First-principles data

Formula, System, Method, Remark, Charge transition level (CTL) 0/-1 with the β-Ga2O3 VBM set to zero [eV]
interstitial H near the interface of amorphous Al2O3 on β-Ga2O3(-201), "on the a-Al2O3 side, 1.2 Å from interface 2, bonds: 1 O at charge +1, 1 Ga at charge -1", TASK, one site in one model; a metastable level in HSE06; the same calculation in HSE06 missed its lab check, 1.36